Relaxed structures from a DFT study of these cases:
- a 2-atom Pd cluster on monolayer MoSe2
- a single Pd adatom on monolayer MoSe2
- a 3-atom Pd cluster on monolayer MoSe2
- a 4-atom Pd cluster on monolayer MoSe2
- a 5-atom Pd cluster on monolayer MoSe2
- a 6-atom Pd cluster on monolayer MoSe2

They can include metastable forms and reference structures, such as a clean host or a free molecule. Learned potentials proposed many of the starting structures, and made any amorphous part.

A slab (Mo16Pd6Se32), relaxed in r2SCAN+rVV10:
54
Lattice="13.2152 0 0 6.6076 11.4447 0 0 0 21.8" pbc="T T F"
Se 1.66 0.942 1.971
Se 8.258 0.945 1.962
Se 11.568 0.948 1.966
Se 4.951 0.978 2.025
Se 9.918 3.82 1.961
Se 13.213 3.821 1.957
Se 8.24 6.669 2.024
Se 11.554 6.682 1.971
Se 14.872 6.672 2.006
Se 6.623 9.537 1.97
Se 9.905 9.542 1.987
Se 13.204 9.542 1.97
Se 16.512 9.535 1.958
Se 3.325 3.825 2.084
Se 6.604 3.819 2.079
Se 4.96 6.655 2.084
Mo 8.313 2.83 3.638
Mo 14.816 2.833 3.633
Mo 11.568 2.865 3.618
Mo 9.921 5.721 3.642
Mo 13.191 5.72 3.633
Mo 11.559 8.585 3.638
Mo 14.854 8.604 3.632
Mo 18.171 8.641 3.632
Mo 6.616 11.439 3.631
Mo 13.219 11.436 3.641
Mo 16.516 11.435 3.621
Mo 4.974 2.82 3.729
Mo 6.655 5.729 3.729
Mo 16.465 5.754 3.714
Mo 8.262 8.595 3.656
Mo 9.903 11.438 3.657
Se 1.634 0.944 5.31
Se 8.281 0.924 5.292
Se 11.563 0.953 5.273
Se 3.195 3.756 5.326
Se 9.947 3.81 5.294
Se 13.194 3.811 5.298
Se 11.558 6.68 5.297
Se 4.954 6.8 5.328
Se 14.712 6.766 5.35
Se 9.916 9.535 5.31
Se 13.209 9.542 5.296
Se 6.608 9.556 5.31
Se 16.51 9.553 5.298
Se 4.964 0.828 5.378
Se 6.756 3.732 5.375
Se 8.377 6.735 5.378
Pd 16.435 5.768 6.722
Pd 4.987 2.867 6.777
Pd 6.621 5.697 6.776
Pd 2.439 3.307 7.557
Pd 4.956 7.677 7.564
Pd 4.813 4.851 8.524

A slab (Mo16Pd6Se32), relaxed in r2SCAN+rVV10:
54
Lattice="13.2152 0 0 6.6076 11.4447 0 0 0 21.8" pbc="T T F"
Se 11.551 0.938 2.034
Se 1.652 0.954 2.002
Se 4.932 0.972 1.975
Se 8.284 0.956 2.003
Se 3.297 3.833 2.034
Se 6.598 3.811 1.97
Se 9.92 3.809 1.97
Se 13.211 3.785 1.975
Se 14.873 6.645 2.006
Se 4.946 6.654 2.003
Se 8.261 6.687 1.971
Se 11.549 6.695 2.003
Se 6.635 9.549 1.976
Se 9.93 9.534 2.034
Se 13.186 9.548 2.006
Se 16.543 9.558 2.007
Mo 6.592 0.05 3.629
Mo 8.256 2.883 3.628
Mo 6.628 5.715 3.628
Mo 9.895 5.708 3.628
Mo 13.18 5.684 3.629
Mo 5.007 8.572 3.629
Mo 14.867 8.584 3.617
Mo 3.304 0.013 3.665
Mo 9.907 0.004 3.695
Mo 4.957 2.858 3.656
Mo 11.566 2.864 3.656
Mo 14.855 2.855 3.665
Mo 3.31 5.724 3.694
Mo 8.256 8.585 3.656
Mo 11.562 8.578 3.694
Mo 6.619 11.438 3.665
Se 1.652 0.954 5.326
Se 4.953 0.96 5.315
Se 8.174 1.036 5.339
Se 6.609 3.828 5.295
Se 9.899 3.809 5.296
Se 13.212 3.81 5.315
Se 11.535 6.562 5.339
Se 5.069 6.709 5.339
Se 8.271 6.668 5.296
Se 14.728 6.718 5.287
Se 16.552 9.396 5.288
Se 6.614 9.537 5.316
Se 13.321 9.636 5.286
Se 11.62 0.985 5.365
Se 3.303 3.751 5.364
Se 9.857 9.57 5.365
Pd 16.423 5.883 6.731
Pd 11.752 8.585 6.732
Pd 16.428 11.284 6.73
Pd 14.05 7.228 7.524
Pd 16.459 8.555 7.527
Pd 14.103 9.974 7.522

A slab (Mo16Pd6Se32), relaxed in r2SCAN+rVV10:
54
Lattice="13.2152 0 0 6.6076 11.4447 0 0 0 21.8" pbc="T T F"
Se 1.661 0.961 1.968
Se 4.963 0.958 1.985
Se 8.246 0.954 1.971
Se 11.569 0.956 1.958
Se 3.305 3.839 2.025
Se 6.601 3.803 1.971
Se 9.904 3.811 1.969
Se 13.215 3.808 1.964
Se 8.265 6.68 1.958
Se 11.557 6.679 1.964
Se 6.603 9.535 2.005
Se 9.922 9.542 1.968
Se 13.237 9.526 2.025
Se 4.935 6.686 2.089
Se 14.875 6.681 2.08
Se 16.517 9.514 2.089
Mo 3.306 0.001 3.634
Mo 13.226 0.023 3.631
Mo 9.913 0.059 3.633
Mo 8.251 2.856 3.632
Mo 11.564 2.855 3.622
Mo 14.859 2.852 3.642
Mo 6.66 5.694 3.633
Mo 9.906 5.726 3.622
Mo 13.164 5.693 3.64
Mo 8.284 8.581 3.63
Mo 11.551 8.581 3.641
Mo 6.605 0.01 3.654
Mo 4.962 2.854 3.653
Mo 3.285 5.68 3.733
Mo 5.011 8.616 3.717
Mo 14.82 8.588 3.733
Se 1.658 0.956 5.294
Se 4.951 0.951 5.303
Se 8.26 0.973 5.309
Se 11.57 0.971 5.298
Se 6.624 3.805 5.309
Se 9.911 3.814 5.275
Se 13.192 3.789 5.293
Se 5.069 6.615 5.328
Se 8.278 6.674 5.298
Se 11.53 6.67 5.293
Se 9.916 9.541 5.294
Se 6.766 9.629 5.345
Se 16.522 9.665 5.33
Se 3.296 3.681 5.373
Se 14.722 6.592 5.38
Se 13.094 9.598 5.373
Pd 5.044 8.635 6.713
Pd 16.498 5.709 6.764
Pd 14.841 8.571 6.764
Pd 5.819 6.178 7.569
Pd 16.515 10.53 7.572
Pd 16.65 7.709 8.489

A slab (Mo16Pd6Se32), relaxed in r2SCAN+rVV10:
54
Lattice="13.2152 0 0 6.6076 11.4447 0 0 0 21.8" pbc="T T F"
Se 4.96 0.949 2.009
Se 1.65 0.956 1.965
Se 11.57 0.98 2.043
Se 3.308 3.812 1.976
Se 6.609 3.82 1.998
Se 13.193 3.801 2.034
Se 4.96 6.677 1.977
Se 8.252 6.674 1.968
Se 11.565 6.673 1.963
Se 14.867 6.678 1.975
Se 6.602 9.533 1.967
Se 9.91 9.538 1.967
Se 13.214 9.543 2.005
Se 16.523 9.53 1.986
Se 8.252 0.956 2.084
Se 9.933 3.806 2.053
Mo 3.282 0.002 3.632
Mo 1.67 2.854 3.642
Mo 3.307 5.723 3.633
Mo 6.6 5.73 3.646
Mo 13.218 5.74 3.642
Mo 9.912 5.759 3.638
Mo 4.956 8.574 3.642
Mo 8.255 8.581 3.621
Mo 11.555 8.565 3.629
Mo 14.875 8.572 3.648
Mo 6.635 11.429 3.638
Mo 4.949 2.873 3.652
Mo 8.239 2.939 3.689
Mo 11.579 2.867 3.734
Mo 13.157 11.408 3.696
Mo 16.575 11.388 3.67
Se 8.291 0.959 5.2
Se 1.651 0.951 5.303
Se 4.846 0.993 5.347
Se 3.303 3.829 5.302
Se 4.951 6.677 5.3
Se 8.249 6.702 5.293
Se 11.562 6.681 5.301
Se 14.88 6.669 5.3
Se 13.195 9.416 5.344
Se 6.622 9.516 5.291
Se 9.903 9.532 5.279
Se 11.64 0.848 5.384
Se 6.526 3.867 5.366
Se 9.88 3.946 5.388
Se 13.344 3.888 5.359
Se 16.521 9.456 5.356
Pd 6.717 0.051 6.7
Pd 11.619 2.884 6.707
Pd 8.236 2.671 6.894
Pd 9.661 0.074 6.967
Pd 10.117 2.054 8.639
Pd 7.805 0.843 8.879

A slab (Mo16Pd6Se32), relaxed in PBEsol:
54
Lattice="13.0708 0 0 6.5354 11.3196 0 0 0 21.5617" pbc="T T F"
Se 4.875 0.964 1.924
Se 13.066 3.74 1.924
Se 6.525 3.769 1.921
Se 9.812 3.766 1.921
Se 8.171 6.615 1.921
Se 6.566 9.445 1.924
Se 1.634 0.943 1.952
Se 8.198 0.944 1.958
Se 11.42 0.925 1.991
Se 3.26 3.797 1.991
Se 4.888 6.578 1.958
Se 11.422 6.628 1.958
Se 14.713 6.571 1.966
Se 9.827 9.428 1.991
Se 13.039 9.442 1.966
Se 16.363 9.456 1.966
Mo 3.269 0.015 3.622
Mo 6.518 0.056 3.586
Mo 4.903 2.827 3.614
Mo 11.439 2.832 3.614
Mo 14.691 2.824 3.622
Mo 8.165 2.852 3.586
Mo 9.786 5.645 3.586
Mo 13.031 5.617 3.586
Mo 6.556 5.652 3.585
Mo 4.958 8.477 3.586
Mo 8.166 8.49 3.614
Mo 14.705 8.49 3.583
Mo 6.547 11.311 3.622
Mo 9.796 0.004 3.665
Mo 3.275 5.664 3.665
Mo 11.437 8.481 3.665
Se 16.378 9.279 5.25
Se 13.184 9.544 5.249
Se 1.634 0.943 5.29
Se 4.898 0.95 5.281
Se 8.071 1.034 5.31
Se 11.502 0.979 5.332
Se 3.266 3.699 5.332
Se 6.537 3.788 5.26
Se 9.789 3.767 5.26
Se 13.067 3.766 5.281
Se 11.408 6.473 5.31
Se 5.029 6.644 5.31
Se 8.182 6.595 5.259
Se 14.551 6.646 5.25
Se 6.543 9.433 5.281
Se 9.74 9.471 5.331
Pd 16.249 5.811 6.671
Pd 11.613 8.492 6.671
Pd 16.254 11.167 6.67
Pd 13.883 7.155 7.472
Pd 16.275 8.447 7.472
Pd 13.959 9.872 7.471

A slab (Mo16Pd6Se32), relaxed in rev-vdW-DF2:
54
Lattice="13.2148 0 0 6.6074 11.4444 0 0 0 21.7994" pbc="T T F"
Se 11.549 0.937 2.02
Se 1.652 0.954 1.985
Se 4.931 0.973 1.957
Se 8.284 0.955 1.988
Se 3.296 3.835 2.02
Se 6.598 3.81 1.953
Se 9.92 3.809 1.953
Se 13.21 3.784 1.957
Se 14.873 6.646 1.995
Se 4.944 6.654 1.988
Se 8.26 6.686 1.953
Se 11.55 6.696 1.988
Se 6.636 9.548 1.957
Se 9.932 9.533 2.02
Se 13.186 9.546 1.995
Se 16.541 9.558 1.995
Mo 6.59 0.052 3.628
Mo 8.255 2.883 3.627
Mo 6.628 5.714 3.627
Mo 9.894 5.708 3.627
Mo 13.178 5.681 3.628
Mo 5.009 8.572 3.628
Mo 14.867 8.583 3.623
Mo 3.305 0.015 3.663
Mo 9.905 0.005 3.7
Mo 4.958 2.858 3.655
Mo 11.565 2.865 3.654
Mo 14.853 2.855 3.663
Mo 3.311 5.725 3.701
Mo 8.255 8.583 3.654
Mo 11.562 8.575 3.7
Mo 6.619 11.435 3.663
Se 1.652 0.954 5.34
Se 4.952 0.961 5.332
Se 6.609 3.829 5.31
Se 9.898 3.809 5.31
Se 13.21 3.808 5.331
Se 8.271 6.668 5.31
Se 14.724 6.717 5.303
Se 16.554 9.393 5.302
Se 6.615 9.537 5.332
Se 13.322 9.64 5.302
Se 8.169 1.038 5.354
Se 11.623 0.987 5.378
Se 3.303 3.747 5.378
Se 11.535 6.556 5.354
Se 5.074 6.711 5.354
Se 9.853 9.572 5.378
Pd 16.426 5.877 6.77
Pd 11.744 8.586 6.77
Pd 16.431 11.287 6.769
Pd 14.043 7.232 7.568
Pd 16.452 8.546 7.568
Pd 14.108 9.974 7.567

A slab (Mo16Pd6Se32), relaxed in PBEsol:
54
Lattice="13.0708 0 0 6.5354 11.3196 0 0 0 21.5617" pbc="T T F"
Se 4.911 0.949 1.939
Se 8.155 0.944 1.919
Se 11.442 0.944 1.904
Se 1.643 0.951 1.92
Se 6.529 3.76 1.919
Se 9.796 3.769 1.918
Se 13.072 3.766 1.912
Se 8.173 6.607 1.904
Se 11.431 6.607 1.912
Se 9.814 9.437 1.92
Se 3.27 3.803 1.981
Se 14.716 6.61 2.045
Se 6.526 9.428 1.961
Se 13.098 9.421 1.982
Se 4.875 6.614 2.054
Se 16.334 9.404 2.054
Mo 3.27 0.002 3.592
Mo 6.537 0.011 3.614
Mo 13.079 0.024 3.588
Mo 9.805 0.064 3.59
Mo 4.912 2.826 3.614
Mo 8.159 2.824 3.588
Mo 11.439 2.821 3.576
Mo 14.696 2.823 3.599
Mo 6.592 5.629 3.59
Mo 13.014 5.627 3.598
Mo 9.797 5.666 3.576
Mo 8.194 8.484 3.588
Mo 11.426 8.485 3.599
Mo 3.248 5.614 3.707
Mo 4.96 8.524 3.689
Mo 14.655 8.495 3.708
Se 9.805 3.774 5.232
Se 1.64 0.946 5.259
Se 4.896 0.941 5.27
Se 8.173 0.964 5.278
Se 11.443 0.963 5.265
Se 3.258 3.621 5.346
Se 13.045 3.743 5.259
Se 6.555 3.766 5.277
Se 5.026 6.535 5.289
Se 14.543 6.51 5.349
Se 8.189 6.599 5.265
Se 11.399 6.596 5.259
Se 9.808 9.437 5.259
Se 6.712 9.535 5.315
Se 12.934 9.501 5.346
Se 16.341 9.575 5.29
Pd 16.316 5.641 6.71
Pd 4.997 8.545 6.661
Pd 14.675 8.479 6.711
Pd 5.763 6.107 7.515
Pd 16.338 10.425 7.518
Pd 16.475 7.626 8.439

A slab (Mo16Pd6Se32), relaxed in rev-vdW-DF2:
54
Lattice="13.2148 0 0 6.6074 11.4444 0 0 0 21.7994" pbc="T T F"
Se 8.247 0.955 1.95
Se 11.569 0.955 1.938
Se 6.602 3.803 1.95
Se 9.905 3.811 1.949
Se 13.216 3.808 1.943
Se 8.264 6.68 1.938
Se 11.557 6.68 1.943
Se 1.66 0.959 1.953
Se 4.962 0.958 1.969
Se 3.305 3.841 2.01
Se 6.597 9.531 1.994
Se 9.92 9.542 1.953
Se 13.238 9.525 2.01
Se 4.933 6.687 2.082
Se 14.877 6.682 2.071
Se 16.517 9.511 2.082
Mo 3.306 0.001 3.636
Mo 13.223 0.022 3.631
Mo 9.912 0.064 3.631
Mo 8.25 2.856 3.627
Mo 11.566 2.854 3.617
Mo 14.858 2.854 3.64
Mo 6.663 5.691 3.631
Mo 9.907 5.728 3.617
Mo 13.16 5.69 3.636
Mo 8.282 8.579 3.631
Mo 11.552 8.579 3.639
Mo 6.608 0.011 3.651
Mo 4.965 2.857 3.652
Mo 3.286 5.677 3.742
Mo 5.012 8.616 3.731
Mo 14.818 8.59 3.742
Se 1.656 0.957 5.311
Se 4.953 0.952 5.32
Se 8.26 0.975 5.323
Se 11.569 0.974 5.313
Se 6.626 3.805 5.323
Se 9.912 3.815 5.283
Se 13.191 3.788 5.308
Se 5.075 6.606 5.346
Se 8.281 6.671 5.312
Se 11.528 6.669 5.308
Se 9.916 9.539 5.31
Se 16.518 9.674 5.345
Se 3.295 3.67 5.391
Se 14.715 6.589 5.39
Se 6.774 9.633 5.367
Se 13.085 9.602 5.391
Pd 16.484 5.702 6.803
Pd 5.041 8.633 6.753
Pd 14.83 8.565 6.803
Pd 5.811 6.172 7.62
Pd 16.511 10.532 7.617
Pd 16.645 7.706 8.565
